Simulation summary

Task: estimate the HSE06-D3(BJ)//r²SCAN+rVV10 result for the etch step (*Si)2(*SiH)SiH + HCl(g) → (*Si)2SiHCl + *SiH2 (HCl breaking the Si-Si dimer bond; doped with P; P in place of a subsurface Si, two bonds from the site) on silicon (100) surface in the 2×1 reconstruction with one hydrogen atom at each end of every dimer (simulation cell of 1.18 nm²) (remark: a state is metallic, and so sensitive to the k-mesh; its electronic state is in doubt; its k-points omit Γ, so the gap may be too wide).
Answer: calculated thin-slab energy gap before the reaction step, taking surface states into account 0.00 eV

Q: What does DFT-r2SCAN give for an O atom (bonded to 1 In, 1 Ga and 1 Zn; 3.92 Å from the defect) at interstitial H (charge -1; as H on metal; nearest metals Zn at 1.8 Å, In at 1.9 Å, In at 2.8 Å, Ga at 2.8 Å and In at 3.1 Å) in amorphous InGaZnO4 of low density (5.24 g/cm³) (remark: such values missed their lab check; a learned potential made the glass; usually not the lowest form at this charge; the sign means little, as η is near 1)?
A: The ¹⁷O quadrupolar coupling constant C_Q is 4.42 MHz and the EFG tensor asymmetry is 0.90.

Task: estimate the DFT (LDA) result for lithium- and tantalum-codoped wurtzite GaN, with 8.33% and 8.33% of cation sites occupied, respectively (zero external stress, random alloy modelled by one Ga40Li4Ta4N48 SQS, no domain walls) (remark: the same calculation in r2SCAN+rVV10 missed its lab check).
Answer: piezoelectric coefficient d33 4.6 pm/V, piezoelectric coefficient d31 -2.2 pm/V, piezoelectric coefficient d15 -3.1 pm/V and substrate-clamped piezoelectric response d33,f along c 3.19 pm/V

Task: estimate the RPBE-D3//r²SCAN+rVV10 result for SiCl4 adsorption on clean Ia-3 In2O3(111) (coverage 0.56 per nm², reacted: split into SiCl3 (on O) and Cl (on In), 1 Si-Cl bond opened) (remark: not checked against measurements; other products may be lower).
Answer: reactive chemisorption energy, gas-phase reference (negative = exothermic) -2.66 eV

Q: What does scalar-relativistic MP2 give for a free pair of neutral palladium and iridium atoms (pair energy minus the sum of the isolated-atom energies, lowest state found) (remark: not checked against measurements; lacks spin-orbit coupling, which matters here)?
A: The interaction energy ΔE_int at 1.8 Å is 3.052 eV, the interaction energy ΔE_int at 2 Å is -0.518 eV and the interaction energy ΔE_int at 2.2 Å is -1.453 eV.

Task: estimate the rev-vdW-DF2 result for CCCHCHCC adsorbed on the Mo(111) surface.
Answer: closest C(ads)–Mo(surf) contact 2.18 angstrom, longest intra-adsorbate C-C bond length 1.46 angstrom and C-H bond length of the adsorbed species 1.09 angstrom

Q: What does HISS give for missing O atom near the interface of amorphous Al2O3 with amorphous InGaZnO4 (site in the amorphous Al2O3 film, 0.4 Å off interface 2, bonds to 2 aluminum and 2 indium) (remark: one site in one model; one charge is only metastable; includes a wider rearrangement of the stack; not converged with the cell's size; an unsure charge correction; a lower structure may be missing; the same calculation in HSE06 missed its lab check)?
A: The E_t − E_v (+2/+1), a-InGaZnO4 is 4.73 eV and the E_t − E_v (+2/0), a-InGaZnO4 is 3.90 eV.

Q: What does harmonic transition-state theory on optB88-vdW//rev-vdW-DF2 give for the reaction NO* → N* + O* on Si-terminated hexagonal MoSi2(10-11) (remark: the same calculation in rev-vdW-DF2 missed its lab check on barriers)?
A: The log10 k_f(200 °C) in s⁻¹ is 12.6, the log10 k_f(300 °C) in s⁻¹ is 12.7, the log10 k_f(400 °C) in s⁻¹ is 12.8 and the log10 k_b (s⁻¹ per site, unit coverages) at 300 °C is -8.8.